Calculated properties

Zr<sub>3</sub>HfS<sub>6</sub>(010) slab [C2/m], 16.0 Å film by SevenNet-l3i5 (machine-learned potential) -> surface energy 0.47 J m⁻²
Ir<sub>2</sub>TaYSb<sub>2</sub>(100) slab [Pmn2<sub>1</sub>], 11.2 Å film by HSE (remark: doubtful: it includes the strain energy of another functional's geometry) -> surface energy 1.67 J m⁻²
PdAsO<sub>4</sub>(110) slab [I4<sub>1</sub>md], 4.6 Å film by HSEsol (remark: doubtful: it includes the strain energy of another functional's geometry) -> surface energy 0.54 J m⁻²
Pd<sub>5</sub>Fe<sub>4</sub>(100) slab [I4/mmm], 8.0 Å film by HSE (remark: doubtful: it includes the strain energy of another functional's geometry) -> surface energy 1.61 J m⁻²
Sn<sub>2</sub>BaTe<sub>3</sub>(110) slab [Pmc2<sub>1</sub>], 8.2 Å film by HSE -> surface energy 0.26 J m⁻²
GaAl2Sb3 [Cc], (010) surface, 6.5 Å film by HISS+SOC (remark: doubtful: it includes the strain energy of another functional's geometry) -> surface energy 0.67 J m⁻²
ZnPd<sub>5</sub>(10-10) slab [P-62m], 4.1 Å film by r2SCAN+D3(BJ) -> surface energy 2.17 J m⁻²
GaRb<sub>4</sub>I<sub>5</sub>(100) slab [I4], 11.2 Å film by HSE (remark: doubtful: it includes the strain energy of another functional's geometry) -> surface energy 0.09 J m⁻²
ScCoC2 [P4/nmm], (100) surface, 11.6 Å film by MACE-MPA-0 (machine-learned potential) -> surface energy 2.03 J m⁻²
Sn<sub>4</sub>Ni<sub>2</sub>Co(001) slab [C2/m], 5.0 Å film by GGA-PBEsol -> surface energy 1.00 J m⁻²
Na<sub>3</sub>Fr<sub>2</sub>Br<sub>5</sub>(010) slab [C2/m], 7.0 Å film by HSE -> surface energy 0.19 J m⁻²
CrBa<sub>3</sub>N<sub>3</sub>(0001) slab [P6<sub>3</sub>/m], 13.5 Å film by r2SCAN+rVV10 -> surface energy 0.73 J m⁻²